According to WC, HfTi5C2N2 (space group C2) has a calculated band gap E_g of 0.00 eV.
At the HSE06 level, KCdF3 (space group Pm-3m) (on the lattice of KZnF3) shows a calculated band gap E_g of 5.07 eV.
At the PBEsol level, Na2TaBiO6 (space group P4/mmm) (-2% uniaxial strain along [100]) shows a calculated band gap E_g of 0.00 eV.
According to WC, ordered Mg0.5Zn0.5O (space group R-3m) has a calculated band gap E_g of 2.35 eV. Experiment gives Mg0.5Zn0.5O (alloy) a band gap of 4.5 eV (film).
According to PBEsol, ordered Hf0.25Zr0.25Ti0.5N (space group Cm) (-1.5% uniaxial strain along [010]) has a calculated band gap E_g of 0.00 eV.
At the r2SCAN level, ordered CuIn0.5Al0.5O2 (space group P-3m1) (on the lattice of Cu2GaAlO4) shows a calculated band gap E_g of 1.22 eV.
At the r2SCAN level, Pt3PdGe2Si2 (space group Pm) (-0.75% biaxial strain in the (010) plane) shows a calculated band gap E_g of 0.00 eV.
At the HSE06@PBE level, cubic lanthanum aluminate (-1.6% uniaxial strain along [111]) shows a calculated band gap E_g of 5.13 eV. Measurements on unstrained LaAlO3 (perovskite, R-3c) find a band gap of 5.6 eV.
At the PBE level, ordered Ga0.125Al0.875N (space group P3m1) shows a calculated band gap E_g of 3.61 eV.
At the HSE06@PBE level, ordered Mg0.625Cd0.375S (space group P-4) (+1% uniaxial strain along [100]) shows a calculated band gap E_g of 3.46 eV.
According to WC, TiHf2NbO8 (space group Cmm2) has a calculated band gap E_g of 0.00 eV.
At the WC level, ordered Si0.5Ge2.5N4 (space group R-3m) shows a calculated band gap E_g of 2.07 eV.
According to PBEsol, Ga3B2NP4 (space group R3m) (+2.25% shear strain between [0001] and [11-20]) has a calculated band gap E_g of 0.00 eV.
At the HSEsol level, La4NiOS6 (space group P63mc) shows a calculated band gap E_g of 2.45 eV.
According to PBE, NaLaHf2O6 (space group I-42m) (-1% uniaxial strain along [001]) has a calculated band gap E_g of 4.15 eV.
At the rev-vdW-DF2 level, Pt2Bi2Te5 (space group P-3m1) shows a calculated band gap E_g of 0.00 eV.